amorphous SiO2 with 4.1 OH per nm², reaction OH* + nPrCOOH → C4H7O2* + H2O (nPrCOOH = butanoic acid), 1.45 nm² cell by r2SCAN+rVV10 (remark: one patch of a glass that a learned potential made; the slab has a lower form) -> H-O distance at the transition state (a bond that the reaction forms) 1.24 Å, Si-O distance at the transition state (a bond that the reaction forms) 1.83 Å, O-H distance at the transition state (a bond that the reaction breaks) 1.15 Å, Si-O distance at the transition state (a bond that the reaction breaks) 1.78 Å, lower bound on the transition state's imaginary frequency 165 cm-1, zero-point correction to the transition-state energy (relative to the separated reactants) -0.03 eV
α-Al2O3 (space group R-3c), Si on Al's site next to interstitial O, charge +1, atom: Si with 6 O at 1.65 to 1.89 Å, part of the defect by r2SCAN -> Bader charge of Si (ground state) 3.21 e
dissociative ionization of gaseous PtOF<sub>2</sub> into PtF<sub>2</sub> + O⁺ + 2 e⁻ by electron impact by ωB97M-V//ωB97X-D3(BJ) (remark: not checked against measurements) -> thermochemical threshold energy at 0 K 16.04 eV
pristine (100) surface of TiN, bis(ethylcyclopentadienyl)ruthenium adsorbed on a full inhibitor layer of methanethiol (bound by MeSH → CH3S* + ½ H2; 6.2 per nm²), less one molecule per cell,, in-plane cell area 1.78 nm² by transition-state theory on rev-vdW-DF2//r2SCAN+rVV10 (remark: not checked against measurements; with estimated vibrations) -> log10 of the rate constant of molecular desorption in s⁻¹ (150 °C) 12.5
hydroxylated m-HfO<sub>2</sub>(-111), OH_t = 2.3 nm⁻² and OH_br = 2.3 nm⁻² (t = terminal, br = bridging), reaction O-H* + O-ZnEt* → (O)2Zn* + C2H6 (later ligand exchange; following O-H* + ZnEt2 → O-ZnEt* + C2H6; the grafted Zn is bonded to one O and one OH of the surface), in-plane supercell area 1.31 nm² by r2SCAN+rVV10 -> H-C distance at the transition state (a bond that the reaction forms) 1.38 Å, O-H distance at the transition state (a bond that the reaction breaks) 1.32 Å, Zn-C distance at the transition state (a bond that the reaction breaks) 2.15 Å, lower bound on the transition state's imaginary frequency 1393 cm-1
Si, In substitutional paired with interstitial Si (In<sub>Si</sub>–Si<sub>i</sub>), charge 0, spin 1/2, about Cs symmetry, nucleus: Si with 4 Si at 2.35 to 2.40 Å, 2.73 Å from the atom with the most spin by HSE06 (remark: probably depends on the cell's size; rough, as it's sensitive to the k-mesh; the isotropic part lacks core polarization) -> principal ²⁹Si hyperfine value (smallest in size) -3.06 MHz, principal ²⁹Si hyperfine value (middle in size) -4.65 MHz, principal ²⁹Si hyperfine value (largest in size) -5.67 MHz
V_O near the a-Al<sub>2</sub>O<sub>3</sub>/a-In<sub>3</sub>GaZn<sub>2</sub>O<sub>8</sub> interface, site in the amorphous In<sub>3</sub>GaZn<sub>2</sub>O<sub>8</sub> film, 5.2 Å off interface 2, bonds to 2 indium and 2 zinc by TASK (remark: one site in one model; the glass itself may hold the carrier; a lower structure may be missing; the same calculation in HSE06 missed its lab check) -> transition level above valence band of amorphous In3GaZn2O8 (+2/0) 1.48 eV
InGaZnO4 (space group P2/m), interstitial N, Ga and Zn ordered in rows, charge +3 by r2SCAN (remark: such values missed their lab check, which had only other elements) -> initial-state In 3d binding-energy shift from the perfect crystal (one atom 2.3 Å from the defect's centre) 1.02 eV, initial-state Ga 2p binding-energy shift from the perfect crystal (one atom 2.5 Å from the defect's centre) 1.84 eV, initial-state Zn 2p binding-energy shift from the perfect crystal (one atom 3.0 Å from the defect's centre) 1.62 eV, initial-state Zn 2p binding-energy shift from the perfect crystal (one atom 3.1 Å from the defect's centre) 1.60 eV, initial-state In 3d binding-energy shift from the perfect crystal (mean over 2 atoms 3.2 Å from the defect's centre) 1.04 eV
the reaction IrCp(CO)2(g) + 10 HCOOH(g) → Ir(s) + 17 CO(g) + 15/2 H2(g) + 5 H2O(g) by RPBE//rev-vdW-DF2 (remark: this method missed its lab check, putting depositions too far uphill) -> electronic reaction energy 14.15 eV, reaction free energy with each gas at 1 bar (200 °C) -0.86 eV, reaction free energy with each gas at 1 bar (300 °C) -3.47 eV, reaction free energy with each gas at 1 bar (400 °C) -6.09 eV
C15 LaOs<sub>2</sub> (space group Fd-3m, cubic), DFT-r2SCAN optimised crystal structure by r2SCAN -> ballistic conductance per area (across the (001) plane) 0.684 ×10¹⁵ S/m², ballistic conductance per area (across the (110) plane) 0.685 ×10¹⁵ S/m², ballistic conductance per area (across the (111) plane) 0.689 ×10¹⁵ S/m²
4H-SiC (space group P6<sub>3</sub>mc, hexagonal), Si antisite on the C site paired with the C vacancy (Si<sub>C</sub>–V<sub>C</sub>), 4H polytype, charge -1, spin 1/2, on the quasi-cubic site of C and the quasi-cubic site of C, about C1 symmetry, nucleus: Si with 4 C at 1.89 to 1.90 Å, 6.07 Å from the atom with the most spin by r2SCAN on HSE06 geometries -> net spin on the atom (in its Voronoi cell) 0.021 electrons
CoSi2, open step along [11-2] on the (111) surface, fluorite structure, unreconstructed, terrace ending in a whole Si-Co-Si layer, one layer high, from the vicinal (153) surface with terraces 5.6 Å wide, third lowest-energy edge termination in PBEsol at midway chemical potentials, whose least coordinated atom is Co with 4 neighbours, with 1 fewer Si atom per period than the crystal and its terraces would have by RPBE on rescaled PBEsol geometries (remark: the same calculation in r2SCAN+rVV10 missed its lab check) -> step formation energy per period (chemical potentials midway between the pure elements' limits) 1737 meV, step formation energy per length (chemical potentials midway between the pure elements' limits) 263.4 meV/Å, step formation energy per period (Co-rich, at pure Co's chemical potential) 1419 meV, step formation energy per period (Si-rich, at pure Si's chemical potential) 2055 meV